First-principles data

Calculations on monoclinic K₄Hf₃Se₁₄ (C2/c) with r2SCAN+rVV10 yield a density ρ of 4.93 g/cm3 and a cohesive energy of 4.06 eV atom⁻¹.

With DFT-r2SCAN, we obtain for CsRuHgAs (Cmce) a density ρ of 7.11 g/cm3, an energy above the convex hull of competing phases of 21 meV per atom, a cohesive energy of 2.98 eV atom⁻¹ and an electronic DOS g(EF) of 0.64 per eV per atom.

Calculations on monoclinic TaNb₄Sb₂Te₂ (Cm) with r2SCAN+rVV10 yield a density ρ of 9.00 g/cm3, an energy above the convex hull of competing phases of 8 meV per atom, a cohesive energy of 5.48 eV atom⁻¹ and an electronic DOS g(EF) of 0.52 per eV per atom.

Calculations on KInZrBr6 (R3) with r2SCAN+rVV10 yield a density ρ of 4.18 g/cm3, an energy above the convex hull of competing phases of 7 meV per atom and a cohesive energy of 3.58 eV atom⁻¹.

Calculations on orthorhombic LuYSc₂O₆ (Pmc2₁) with DFT-r2SCAN yield a density ρ of 6.19 g/cm3, an energy above the convex hull of competing phases of 30 meV per atom and a cohesive energy of 7.19 eV atom⁻¹.

With r2SCAN+rVV10, we obtain for orthorhombic RbAuSe (Pmma) a density ρ of 6.44 g/cm3, an energy above the convex hull of competing phases of 5 meV per atom and a cohesive energy of 3.26 eV atom⁻¹.

Calculations on BaCuH3 (I4/mcm) with DFT-r2SCAN yield a density ρ of 5.51 g/cm3, a cohesive energy of 2.95 eV atom⁻¹ and an electronic DOS g(EF) of 0.049 per eV per atom.

With r2SCAN+U, we obtain for monoclinic NaMoF₆ (C2/m) a density ρ of 2.92 g/cm3 and an energy above the convex hull of competing phases of -29 meV per atom.

With DFT-r2SCAN, we obtain for triclinic NaSi₂BO₆ (P1) a density ρ of 2.50 g/cm3, an energy above the convex hull of competing phases of 51 meV per atom and a cohesive energy of 6.13 eV atom⁻¹.

With DFT-r2SCAN, we obtain for LiZnGe (F-43m) a density ρ of 4.66 g/cm3, a cohesive energy of 2.47 eV atom⁻¹ and an electronic DOS g(EF) of 0.372 per eV per atom.

Calculations on orthorhombic Li₂HPO₄ (Pnma) with DFT-r2SCAN yield a density ρ of 2.27 g/cm3, an energy above the convex hull of competing phases of 33 meV per atom and a cohesive energy of 4.77 eV atom⁻¹.

With vdW-DF-cx, we obtain for Tm3W2O3S4Cl3 (P3) a density ρ of 6.77 g/cm3 and an energy above the convex hull of competing phases of 11 meV per atom.

Calculations on As2Se3 (R-3m) with r2SCAN+rVV10 yield a density ρ of 5.56 g/cm3, an energy above the convex hull of competing phases of 36 meV per atom and a cohesive energy of 2.95 eV atom⁻¹. Measurements on As2Se3 (amorphous) find a density of 4.58 g/cm³ (298 K). Measurements on As2Se3 (phase not stated) find a cohesive energy of 2.93 eV per atom (heats of formation).

With r2SCAN+D4, we obtain for monoclinic WS₄ (C2) a density ρ of 4.93 g/cm3 and an energy above the convex hull of competing phases of 42 meV per atom.

With DFT-r2SCAN, we obtain for monoclinic Ba₅Zr₅Ge₂S₁₉ (P2₁) a density ρ of 4.12 g/cm3, an energy above the convex hull of competing phases of 33 meV per atom and a cohesive energy of 5.09 eV atom⁻¹.

With DFT-r2SCAN, we obtain for orthorhombic BaPdBi₂ (Cmcm) a density ρ of 8.82 g/cm3, an energy above the convex hull of competing phases of -17 meV per atom, a cohesive energy of 3.43 eV atom⁻¹ and an electronic DOS g(EF) of 0.32 per eV per atom.